DFT results

r²SCAN+rVV10 run on C13H14Br2Ti (C2/c) finished: bulk modulus = 12 GPa